Computed values

DFT-r2SCAN predicts that a zinc blende AlP(1 1 0) slab (5.8 Å film) (remark: doubtful: it includes the strain energy of another functional's geometry) has a surface energy per unit area of 1.11 J/m².

DFT-PBE predicts that a dhcp Pd(0001) slab (P6₃/mmc, no. 194) (11.3 Å film) (remark: doubtful: it includes the strain energy of another functional's geometry) has a surface energy per unit area of 1.24 J/m². In experiments on Pd (fcc, Fm-3m), the mean surface energy is 2.1 J/m².